Calculated properties

* monoclinic NaPbSbTe<sub>3</sub> (Cm, no. 8): hybrid DFT (HSE06) calculated band-gap energy 0.90 eV
* orthorhombic K<sub>2</sub>SnAs<sub>2</sub> (Ibam, no. 72): hybrid DFT (HSE06) calculated band-gap energy 1.72 eV
* Cu2S4TiZn (I-4): r²SCANh calculated band-gap energy 1.57 eV
* cubic NaPrPtSn (F-43m, no. 216): DFT (r2SCAN) (remark: 4f levels left out) calculated band-gap energy 0.68 eV
* Y2ThMn4Ge4 (I4/mmm): DFT (r2SCAN) calculated band-gap energy 0.00 eV
* trigonal BeBC (P-3m1, no. 164): DFT (r2SCAN) calculated band-gap energy 0.00 eV
* triclinic K<sub>2</sub>Ag(CN)<sub>2</sub> (P-1, no. 2): DFT (r2SCAN) calculated band-gap energy 2.79 eV
* orthorhombic BaPb<sub>2</sub>(PF<sub>6</sub>)F<sub>5</sub> (Cmmm, no. 65): r²SCAN+rVV10 calculated band-gap energy 5.64 eV